First-principles data

[rev-vdW-DF2] Ta2NbB6 (P6/mmm): electronic DOS in a window of about ±0.2 eV centered on the Fermi energy = 0.328 states/eV per atom
[vdW-DF-C09] RhNi2Al3 (P4/mmm): electronic DOS in a window of about ±0.2 eV centered on the Fermi energy = 0.392 states/eV per atom